Simulation summary

In substituting for Ge in zinc-blende Ge0.5Si0.5 (ordered structure, -1 charge state) was studied in r2SCAN, where its on-site IFC of In (isotropic) equals 11.0 eV/Å².
Within r2SCAN+rVV10//rev-vdW-DF2, CH3CH2CH2(ads) on Si-terminated TiSi2(111), C54 phase (remark: the same calculation in rev-vdW-DF2 missed its lab check) is found to have a formation energy with CH4(g) and H2(g) as reference states of 1.58 eV.
An In atom (with a share of the trapped electrons; neighbours O at 2.21, 2.21, 2.24 and 2.29 Å; nearest metal In at 3.14 Å; 1.76 Å from the defect) at an O vacancy (charge 0; the missing O was bonded to 3 In; nearest metals In at 1.8 Å, In at 1.9 Å, In at 2.3 Å, Ga at 3.2 Å and Zn at 3.6 Å) in amorphous InGaZnO4 with a low mass density of 4.75 g cm⁻³ was studied in LAK on r2SCAN geometries (remark: such values missed their lab check, which had only other elements; a learned potential made the glass), where its ¹¹⁵In C_Q equals -119 MHz and its ηQ equals 0.28.
Within r2SCAN, cubic Ni-Al compound NiAl in Pm-3m, no. 221 (shear plane (110), shear direction [1-11], remaining stresses zero) (remark: this method missed its lab check) is found to have an ideal shear strength (first maximum of the true stress) of 9.47 GPa and a ratio of ideal shear strength to shear modulus of 0.173.
Within HSE06, a pair made of B substituting for Ga and B substituting for Ga in α-GaN (charge +1, spin 1/2, about C1 symmetry, nucleus: N with 1 B at 1.60 Å and 2 Ga at 2.00 to 2.01 Å, with the most spin) is found to have a ¹⁴N HFC principal value Aii (lowest in magnitude) of -4.52 MHz, a ¹⁴N principal hyperfine coupling constant (middle by magnitude) of -5.48 MHz, a largest-magnitude principal component of the nitrogen-14 hyperfine interaction of 111 MHz and a core-polarization correction to the ¹⁴N Fermi-contact hyperfine coupling of -39.5 MHz.
Within HSE06 ΔSCF on r2SCAN+rVV10 geometries, a Si atom (in F2Si; bonded to 2 F, and to O and Si of the surface) of reacted SiF2 (turned into F2HOSi (with OH from the slab, on Si)) on α-cristobalite SiO2(101) slab with single (Q3) silanols at a coverage of 4.9 nm⁻² (areal coverage of 0.61 per square nanometer) (remark: not checked against measurements; other products may be lower) is found to have a Si 2p3/2 core-level shift with respect to Si bound to 2 F atoms in gaseous SiF2 of -1.64 eV.
A C atom (bonded to H, 2 C and Hf; one of 10 alike) of intact adsorbed HfCp2Me2 on Mo(110), with half a layer of O in threefold hollows (2×1) (coverage 0.89 per nm²) was studied in r2SCAN on r2SCAN+rVV10 geometries (remark: at best metastable, as a reacted form is lower; the hole is probably overscreened in this small cell; a charge-transfer final state, so the main line may lie higher), where its Bader charge on core-ionised C, counting the hole's positive charge equals -1.28 e and its ΔN_Bader of the adsorbate (core-hole state minus ground state, overestimates charge transfer) equals 0.75.
Within scalar-relativistic r2SCAN, an isolated system of one neutral helium atom and one neutral bromine atom (ΔE = E_pair − ΣE_atom, lowest electronic state identified) (remark: not checked against measurements) is found to have an interatomic potential at 0.7 Å of 62.25 eV, an interatomic potential at 0.8 Å of 38.61 eV, an interatomic potential at 0.9 Å of 25.16 eV, an interatomic potential at 1 Å of 17.19 eV, an interatomic potential at 1.1 Å of 11.94 eV and an interatomic potential at 1.2 Å of 8.389 eV.
The step along [-12-10] on the (10-10) surface of hexagonal Ru in P63/mmc, no. 194 (vicinal surface: (40-41), unreconstructed, step height: one layer, terrace width: 16.9 Å, terrace termination: short d12, edge termination: 2nd lowest PBEsol energy, min. CN: 6 (Ru), reported site: Ru with CN 11, r_cut = 3.15 Å) was studied in PBEsol, where its displacement Δz from the ideal bulk site along the outward normal of the vicinal surface equals -0.01 Å, its mean signed deviation of bond lengths from their bulk values equals -1.4 % and its centroid of the occupied d-projected DOS with respect to EF equals -3.40 eV.
Ta on Si's site in diamond cubic Si in Fd-3m (neutral, 1 unpaired electron, 1e20 defects/cm³) was studied in r2SCAN + T-matrix and Boltzmann transport (remark: this method missed its lab check; leaves out scattering by the defect's spin or reorientation; rough, as its electronic state depends on the k-points; sensitive to a small gap between the defect's levels), where its κ_lat at 300 K with the defects modeled as pure mass disorder equals 61.0 W/(m K) and its lattice thermal conductivity at 300 K with defect scattering from force-constant changes only equals 71.7 W/(m K).
Within ωB97X-D3(BJ), gaseous SnH2I⁻ (singlet, anion of: dihydridoiodotin) is found to have a harmonic wave number ν̃ of vibration 1 of 6 in order of increasing energy of 158 cm⁻¹, a harmonic wave number ν̃ of vibration 2 of 6 in order of increasing energy of 497 cm⁻¹, a harmonic wave number ν̃ of vibration 3 of 6 in order of increasing energy of 530 cm⁻¹, a harmonic wave number ν̃ of vibration 4 of 6 in order of increasing energy of 784 cm⁻¹, a harmonic wave number ν̃ of vibration 5 of 6 in order of increasing energy of 1646 cm⁻¹ and a harmonic wave number ν̃ of vibration 6 of 6 in order of increasing energy of 1649 cm⁻¹.
Within r2SCAN, an interstitial H atom in ferroelectric orthorhombic HfO2 is found to have a shortest H–O bond length, q = +1 of 0.98 Å and a shortest H–Hf bond length, q = -1 of 1.92 Å.